Computed values

[HSE06 on r2SCAN geometries] InAs (F-43m) at a substitutional Si doping level of 5.6×10²⁰ cm⁻³ (In-site dopant fraction x = 3.12%), periodic array of neutral dopants, at the undoped r2SCAN+rVV10 lattice, no spin-orbit coupling (remark: not checked against measurements): height of the Fermi level above the conduction band bottom for rigid-band doping of the pure crystal to the same free-electron density = 1.359 eV, D(EF) for rigid bands of the pure host at matched electron density = 3e+21 per eV per cm³
[CCSD(T)//ωB97X-D3(BJ)] electron-impact cracking of RuO(OH) gas to Ru(OH)⁺ + O + 2e⁻ (remark: not checked against measurements; a large triples correction; a ground state's spin is unsure): 0 K thermochemical threshold energy = 13.14 eV
[r2SCAN-D4/SMD//B3LYP-D4] aqueous cleavage of the Si-O bond of Si(OH)2-O in the ring Si(OH)2O(SiH2O) (a cluster model of strained SiO2) by HF with H3O⁺, 3 further explicit waters, etchant at 1 mol/L, its parts already together, associative path (remark: this method missed its lab check): ΔG of the reactant complex vs. separated reactants (25 °C) = 26.7 kJ mol⁻¹, ΔG_TS1 vs. isolated reactants (Si–F bond making plus 2 H transfers, T = 25 °C) = 32.4 kJ mol⁻¹, Gibbs energy of the addition intermediate at 25 °C measured from the isolated reactants = -16.4 kJ mol⁻¹, Gibbs free energy of the product complex relative to the separated reactants at 25 °C = -97.8 kJ mol⁻¹
[HSE06 (relaxed in HSE06)] O-site vacancy in 1:2 In:Ga amorphous oxide (cation atomic ratio), 180-atom sample no. 5 (remark: a learned potential made the glass; not checked against measurements): long-range diffusion barrier relative to the most stable site, q = +2 = 1.19 eV
[r2SCAN] amorphous phase of InGaZnO₄ (270 K/ps quench), O atom (bonded to 2 In and 1 Ga at 1.83 to 2.24 Å), defect-free, quenched sample 2 (remark: such values missed their lab check; a learned potential made the glass): ¹⁷O quadrupole coupling constant (C_Q) = 4.94 MHz, electric field gradient asymmetry parameter = 0.65
[HSE06-D3(BJ)//r2SCAN+rVV10] methylated a-SiO₂ (SiOCH model) with 2.8 Si-CH₃ and 1.4 OH per nm², reaction O-[C3H9Si]* + SiH2(NEt2)2 → O-SiH2(NEt2)* + [C3H9Si]NEt2 (SiH2(NEt2)2 = bis(diethylamino)silane) at a full inhibitor layer of (dimethylamino)trimethylsilane (bound by SiMe3(NMe2) + H* → SiC3H9* + C2H7N; 0.7 per nm²), 1.45 nm² cell (remark: not checked against measurements; one patch of a glass that a learned potential made; the slab may have a lower form): reaction energy with the products still adsorbed, referenced to the separated reactants = -0.61 eV, ΔEr for non-interacting reactants going to non-interacting products = 0.10 eV
[scalar-relativistic LDA] an isolated pair of neutral Ca and Sb atoms, lowest electronic state found, spin-unrestricted (remark: unlike r2SCAN's): difference between the numbers of majority- and minority-spin electrons at 0.4 Å = 1, difference between the numbers of majority- and minority-spin electrons at 0.6 Å = 1
[r2SCAN] FeB-type YNi, r2SCAN structure, axes b < c < a: mean Fermi velocity vF = 3.95 ×10⁵ m/s
[ωB97M-V/SMD//B3LYP-D4] the aqueous cleavage of the Si-N bond of Si(NH2)2(OH)-NHSiH3 (a cluster model of silicon nitride) by water (helped by ethylenediamine), 3 further explicit waters, etchant at 1 mol/L, associative path (remark: this method missed its lab check): Eel(INT3, adduct) − Eel(separated reactants) = -48.8 kJ mol⁻¹, ΔEel(separated reactants → TS4, Si–N scission) = -36.4 kJ mol⁻¹, Eel(product complex) − Eel(separated reactants) = -81.7 kJ mol⁻¹
[r2SCAN+rVV10//rev-vdW-DF2] hydrogen loss from adsorbed NH₃ (NH₃* → NH₂* + H*) on the Ir(111) slab carrying 1.9 preadsorbed C5H4Me groups per nm², 1.61 nm² cell (remark: not checked against measurements): reaction energy with each species adsorbed separately = 0.13 eV
[r2SCAN] amorphous In-Ga-Zn-O (In:Ga:Zn = 2:1:2), In atom (bonded to 6 O at 2.07 to 2.56 Å), defect-free, quenched sample 1 (remark: such values missed their lab check, which had only other elements; a learned potential made the glass): nuclear quadrupole interaction constant C_Q(¹¹⁵In) = -226 MHz, electric field gradient asymmetry parameter = 0.67
[HSE06 + Boltzmann transport with a constant relaxation time] V₂GeC MAX phase, r2SCAN structure (remark: the same calculation in r2SCAN missed its lab check on Hall coefficients for a constant mean free path; the mean Hall coefficient's sign depends on the scattering that is assumed): initial slope dρ_H/dB of the ordinary Hall resistivity for B ∥ a at 295 K (negative if electron-like) = 0.110 ×10⁻¹⁰ m³/C, low-field ordinary Hall coefficient RH at 295 K for B ∥ c = -0.629 ×10⁻¹⁰ m³/C, orientation-averaged normal Hall coefficient at 295 K (low field, negative for n-type conduction) = -0.136 ×10⁻¹⁰ m³/C
[r2SCAN (VASP)] C1 Si1 (space group P6₃mc, no. 186), selenium occupying the silicon site at a fault with the (4,1) stacking sequence on the (0001) plane, 4H polytype, Zhdanov numbers counted towards the Si face, charge 0: relaxation volume far from the fault = 8.8 Å^3
[HSE06 ΔSCF on r2SCAN geometries] Si, interstitial F atom next to substitutional Ge, charge -1, atom: Ge with 4 Si at 2.40 to 2.48 Å, part of the defect (remark: such values missed their lab check; one k-point can split like atoms by about 0.3 eV): Ge 2p core-level shift with respect to Ge_Si in the 0 charge state = -0.62 eV
[r2SCAN+rVV10] zinc blende GaN with Ca on 4.17% of the cation sites and Nb on 2.08% of the cation sites, stress-free, one quasi-random Ga45Ca2NbN48 cell: effective number of nearest neighbors of N = 3.9, average bond length of N = 1.952 Å
[optB88-vdW//rev-vdW-DF2] H₂O* on Mo(111) (remark: the same calculation in rev-vdW-DF2 missed its lab check on binding energies): Gibbs free energy change on adsorption (harmonic) at 200 °C and 10 Pa = 0.29 eV, Gibbs free energy change on adsorption (harmonic) at 300 °C and 10 Pa = 0.50 eV, Gibbs free energy change on adsorption (harmonic) at 400 °C and 10 Pa = 0.71 eV
[rev-vdW-DF2] CNH₂/C49-TiSi₂(021) (Si-terminated, a < c < b) (remark: this method missed its lab check): E_form (ref. CH₄(g), NH₃(g), H₂(g)) = 1.44 eV
[TASK on r2SCAN geometries] β-Ga2O3 (C2/m) with Hf on 1.67% of the Ga sites (6.3×10²⁰ cm⁻³), periodic array of neutral dopants, site beside 6 O, at the undoped r2SCAN lattice, no spin-orbit coupling (remark: not checked against measurements): rms electron–impurity matrix element times supercell volume at momentum transfer 0.56 Å⁻¹, 0.92 eV from the band edge = 12 eV Å³
[harmonic transition-state theory on RPBE//rev-vdW-DF2] dissociation of adsorbed AlCl₂I into adsorbed AlClI and Cl on the Al/Rh-terminated RhAl(110) surface (remark: a pose with a barely broken bond is lower; the saddle has no imaginary mode on a rigid slab): log₁₀ of the forward rate constant kf (s⁻¹) at 200 °C = 11.8, log₁₀ of the forward rate constant kf (s⁻¹) at 300 °C = 11.9, log₁₀ of the forward rate constant kf (s⁻¹) at 400 °C = 11.9, log10 kb (s⁻¹ per site, unit coverages) at 300 °C = 12.1
[PBEsol ΔSCF on r2SCAN+rVV10 geometries] bare (0001)-oriented ruthenium surface, Cl atom (bonded to Zr, and to Ru of the surface; one of 2 alike) of intact adsorbed ZrCl4, coverage 0.99 per nm² (remark: not checked against measurements): ΔEB(Cl 2p3/2) relative to Zr-bonded Cl in ZrCl₄ gas with the surface's pre-adsorption work function added = -2.18 eV
[harmonic transition-state theory on r2SCAN+rVV10//rev-vdW-DF2] N(CH₃)₂ ligand loss from Mo(N(CH₃)₂)(NH)* to give Mo(NH)* and N(CH₃)₂* on the Mo/N-terminated β-Mo₂N(001) surface (remark: the same calculation in rev-vdW-DF2 missed its lab check on barriers; the program warned about an electronic state): log10 kb (s⁻¹ per site, unit coverages) at 300 °C = 8.9
[ωB97X-D3(BJ)] gaseous Ti(NMe2)2(OH)2, name: bis(dimethylamido)dihydroxotitanium: zero-point energy EZP = 5.175 eV
[r2SCAN] near-interface V_O, a-Al₂O₃ on bixbyite In₂O₃(001), 1.9 Å into the amorphous Al2O3 from interface 2, total charge +1, reaction: H in the O vacancy → the vacancy + H on a nearby anion (remark: one path at one site in one model; not checked against measurements): energy barrier from the initial state to the transition state = 2.18 eV
[optB88-vdW//rev-vdW-DF2] reaction cyclo[CH(SiH₂)CHCHCHCH]* → cyclo[CH(SiH)CHCHCHCH]* + H* on Si-terminated TaSi₂(101̄2) (remark: the same calculation in rev-vdW-DF2 missed its lab check): activation energy from the adsorbed reactant = 0.87 eV